DFT results

PET-OMat-S (machine-learned potential) predicts that CoNi2Cu (P3m1) has a volume per atom of 11.0 Å^3/atom.
MACE-MPA-0 (machine-learned potential) gives the iron cobalt nickel boride Fe2CoNiB4 (Pm, #6) ((2+2) SL) a volume per atom of 7.8 Å^3/atom.